First-principles data

With DFT (LDA), we obtain for Y2RuGe2 in No. 12 an E_f of -0.87 eV atom⁻¹.

Calculations on Cu5As2 in Ibam with DFT-r2SCAN yield a mass per unit volume of 8.26 g/cc, a formation energy with respect to competing phases of 52 meV atom⁻¹, a cohesive energy (E_coh) of 3.55 eV atom⁻¹ and a density of states at the Fermi energy of 0.30 per eV per atom. Experimentally, Cu5As2 (koutekite) has a density of 8.48 g/cm³.

With DFT-r2SCAN, we obtain for Co3Al2B2 in No. 65 a mass per unit volume of 6.20 g/cc, a formation energy with respect to competing phases of 46 meV atom⁻¹, a cohesive energy (E_coh) of 5.16 eV atom⁻¹ and a density of states at the Fermi energy of 0.29 per eV per atom.

Calculations on Zr6C3O2(1 0 -1) surface in No. 12 with DFT-r2SCAN yield a γ_surf of 1.72 J/m2.

Calculations on Nb3Zn3N in No. 227 with DFT-r2SCAN yield a magnetic moment per atom of 0.00 μB/atom.

With DFT-r2SCAN, we obtain for CaPr2Sn2(2 0 1) surface in No. 127 a γ_surf of 0.93 J/m2.

With HSE06, on the structure from r²SCAN+U, we obtain for double perovskite Ba2MnMoO6 an ion-clamped dielectric constant of 4.71.

With Boltzmann equation in r²SCAN+rVV10, with Ge's mass set to 28.1, we obtain for LiBa2AlGe2 in No. 72 (temperature: 300, mass of: Ge, mass: 28.1) a mean fractional linewidth ⟨Γ/ω⟩ at T = 300 K from the phonon BTE (r2SCAN, one element assigned a different mass) of 1.90 %, a relative coherence contribution to the lattice thermal conductivity at 300 K (BTE, r2SCAN, one element's mass changed) of 3.00 %, a 4-phonon to total scattering rate ratio τ_4ph⁻¹/τ_tot⁻¹ for heat-carrying modes with one element's mass rescaled (phonon BTE, r2SCAN, 300 K) of 6.0 % and a mean free path Λ50 at which the normalized cumulative κ_lat reaches 0.5 (r²SCAN BTE, one element's mass modified, T = 300 K) of 63.6 nm.

With DFT-r2SCAN, we obtain for Ir2HfSi in No. 62 a modulus of rigidity (G) of 92 GPa and an elastic modulus of 247 GPa.

With DFT-r2SCAN, we obtain for Ag2Pd14Te9 in No. 87 a mass per unit volume of 9.71 g/cc, a formation energy with respect to competing phases of 40 meV atom⁻¹, a cohesive energy (E_coh) of 3.67 eV atom⁻¹ and a density of states at the Fermi energy of 0.37 per eV per atom. Experimentally, Ag2Pd14Te9 (I4/m) has a density of 9.9 g/cm³ (lukkulaisvaaraite, measured on synthetic sample).

With r²SCAN+rVV10, we obtain for Y4Bi3Te in R-3m a magnetic moment per atom of 0.00 μB/atom.

Calculations on Sr2Hf7O16 in R-3 with DFT-r2SCAN yield a r2SCAN Boltzmann-transport lattice thermal conductivity κl along the best-conducting direction at 300 K of 6.63 W/m-K.

Calculations on MoCr3(0 1 0) surface in No. 63 (spin-unpolarized) with DFT (LDA) yield a γ_surf of 3.35 J/m2.

Calculations on BaLaSi2 in No. 63 with DFT-r2SCAN yield a mass per unit volume of 4.65 g/cc, a formation energy with respect to competing phases of -19 meV atom⁻¹, a cohesive energy (E_coh) of 4.51 eV atom⁻¹ and a density of states at the Fermi energy of 0.20 per eV per atom.

With harmonic phonons in HSE06 (with PBEsol+U's Born charges), we obtain for K3EuV2O8 in No. 11 an average phonon frequency (HSE06) of 324 cm^-1, a vibrational zero-point energy (ZPE) with the HSE06 hybrid functional of 60.3 meV atom⁻¹, a minimum phonon frequency over cell-doubling q-points from HSE06 (negative values denote imaginary frequencies) of 30 cm^-1, a phonon ω_max (HSE06) of 971 cm^-1, a 1D u_rms (V, 0 K, HSE06) of 0.0405 Å and a V mean force constant ⟨F⟩ from HSE06 of 850 N/m.

With DFT-r2SCAN, we obtain for ordered Hf0.5Zr0.5N in No. 123 a mass per unit volume of 10.47 g/cc, a formation energy with respect to competing phases of 63 meV atom⁻¹, a cohesive energy (E_coh) of 7.34 eV atom⁻¹ and a density of states at the Fermi energy of 0.31 per eV per atom.